Calculated properties

Calculations on ordered Hf0.5Zr0.5SSe (Pm) with RPA@r2SCAN yield an energy relative to the Cm order of 4.720 meV/atom.